Formula & Symmetry & Method & Calculated band gap [eV] \\
\hline
ZnMg$_2$Ca$_2$ & #166 & r²SCAN & 0.0 \\